HSE06 gives gallium incorporated on the silicon sublattice neighboring scandium incorporated on the silicon sublattice in 4H-carborundum in P6₃mc, no. 186 (4H polytype, charge -1, spin 1/2, on the hexagonal site of Si and the quasi-cubic site of Si, about Cs symmetry, nucleus: Ga with 4 C at 1.98 to 2.00 Å, part of the defect, 2.0 Å from the atom with the most spin) (remark: the isotropic part lacks core polarization) a principal ⁶⁹Ga hyperfine value (smallest in size) of -79.9 MHz, a principal ⁶⁹Ga hyperfine value (middle in size) of -91.1 MHz and a principal ⁶⁹Ga hyperfine value (largest in size) of -94.6 MHz.

r2SCAN+rVV10 on r2SCAN geometries gives one impact of a neutral 50 eV Ar atom on α-cristobalite SiO2(101) with 4.9 OCH3 per nm² (incident along the normal, on a line that passes 2.00 Å from H 1.9 Å above the top and 1.51 Å from H 0.6 Å above the top, slab at 0 K, at the moment of the greatest force on the projectile) (remark: not checked against measurements; one trajectory, not a mean) a potential energy (relative to the slab at rest and the projectile far away) of 27.04 eV.

r2SCAN predicts that an In atom (bonded to 4 O; to 5 O without the defect; 3.96 Å from the defect) at interstitial H (charge +1; as a hydroxyl; nearest metals In at 2.6 Å, In at 2.6 Å, Zn at 2.7 Å, In at 2.8 Å and In at 3.3 Å) in amorphous indium gallium zinc oxide with an atomic ratio of In:Ga:Zn = 10:1:1 (remark: such values missed their lab check, which had only other elements; a learned potential made the glass) has a quadrupole coupling C_Q of ¹¹⁵In of -300 MHz and a field-gradient asymmetry η of 0.57.

HSE06 predicts that zinc incorporated on the gallium sublattice neighboring a vacancy on the phosphorus sublattice in 3C-gallium monophosphide (charge-state-specific ground-state geometry) (remark: not checked against measurements) has a relaxation volume (charge -1, Fermi level at the valence band top) of -12.4 Å³, a relaxation volume (charge -1, Fermi level at the conduction band bottom) of -9.1 Å³, a slope of the formation energy with tensile biaxial strain in the (001) plane (charge -1, Fermi level at the valence band top, minimum over orientations) of 41 meV/%, a slope of the formation energy with tensile biaxial strain in the (001) plane (charge -1, Fermi level at the valence band top, maximum over orientations) of 149 meV/%, a slope of the formation energy with tensile strain under uniaxial stress along [110] (charge -1, Fermi level at the valence band top, minimum over orientations) of 8 meV/% and a slope of the formation energy with tensile strain under uniaxial stress along [110] (charge -1, Fermi level at the valence band top, maximum over orientations) of 127 meV/%.

rev-vdW-DF2//r2SCAN+rVV10 predicts that the reaction 1/2 H2(g) → H(surface) on initially clean Nb(110) after adsorption of 3.3 H atoms per nm² (0.92 nm² surface cell) (remark: r2SCAN+rVV10 missed its lab check) has a mean reaction energy (from zero up to this coverage) of -0.95 eV and a mean reaction energy (from 1.1 per nm² up to this coverage) of -0.95 eV.

PBEsol on r2SCAN geometries gives indium incorporated on the hafnium sublattice in hafnium(IV) carbide in Fm3̄m, no. 225 (chemical potentials bounded by the elemental phases or spontaneous vacancy formation, competing compounds not considered) (remark: not checked against measurements) a solution energy (Hf-rich, In from bulk In) of 5.58 eV and a solution energy (C-rich, In from bulk In) of 4.36 eV.

r2SCAN on HSE06 geometries predicts that Pt on Si's site next to Sn on Si's site in diamond cubic Si in Fd-3m (charge +1, spin 1/2, about Cs symmetry, nucleus: Sn with 3 Si at 2.55 to 2.56 Å and 1 Pt at 2.59 Å, part of the defect, 3.92 Å from the atom with the most spin) has a net spin on the atom (in its Voronoi cell) of 0.008 electrons.

ωB97M-V/SMD//B3LYP-D4 with 12 explicit outer waters and a learned potential's vibrations predicts that the aqueous conversion of [Ge(C6H4O2)(H2O)] (trigonal pyramidal, singlet, ligand bound by 2 phenolic O) to [Ge(C6H4O2)(H2O)2] (seesaw, singlet, ligand bound by 2 phenolic O) (balanced by liquid water; ligand, in any protonation state: catecholate) (remark: not checked against measurements; unsure by about 10 kJ/mol) has a standard Gibbs energy change at 25 °C of 30.0 kJ/mol.

r2SCAN predicts that an O atom (bonded to 2 Ga; 3.48 Å from the defect) at interstitial H (charge -1; as a hydroxyl; nearest metals Ga at 2.4 Å, Ga at 2.8 Å, Zn at 2.8 Å, In at 2.9 Å and In at 3.1 Å) in amorphous indium gallium zinc oxide with an atomic ratio of In:Ga:Zn = 2:3:1 (remark: such values missed their lab check; a learned potential made the glass; it may ionize in a larger cell; metals trap two of the electrons, and in HSE06 such forms are almost never as stable as charge +1; includes a lasting rearrangement of the glass; the sign means little, as η is near 1) has a quadrupole coupling C_Q of ¹⁷O of 4.44 MHz and a field-gradient asymmetry η of 0.92.

a mean-field microkinetic model on r2SCAN+rVV10//rev-vdW-DF2 (worse than guessing on published processes) gives thermal ALD of TiSi on Si-terminated TiSi(210) (axes b < c < a) from Ti(C6H6)2, then SiH2I2 (doses: 10 Pa for 2 s then 100 Pa for 10 s, with 5 s purges) (remark: this model missed its lab check; the model has no sink for the precursor's carbon, so any that stays limits growth; some by-products' volatility is assumed; no growth of TiSi, with solid SiC favoured; that may be false, as this functional puts deposition too far uphill) a net Si growth per cycle (100 °C) of 0.00 atoms/nm², a net Ti growth per cycle (100 °C) of 0.00 atoms/nm², a net Si growth per cycle (200 °C) of 0.00 atoms/nm², a net Ti growth per cycle (200 °C) of 0.00 atoms/nm², a net Si growth per cycle (300 °C) of 0.00 atoms/nm² and a net Ti growth per cycle (300 °C) of 0.00 atoms/nm².

r2SCAN+rVV10 gives the etch reaction PdCl2(s) + 2 PEt3(g) → PdCl2(PEt3)2(g) of bulk solid PdCl₂ in Pnnm an overall reaction energy per atom removed of -2.42 eV.

B2GP-PLYP-D3(BJ)//ωB97X-D3(BJ) gives the gas-phase dissociative electron attachment e⁻ + V(OH)(OEt)3 → V(OH)(OEt)2⁻ + OEt (remark: not checked against measurements; a structure keeps a stray imaginary mode) a thermochemical threshold energy at 0 K of 2.97 eV.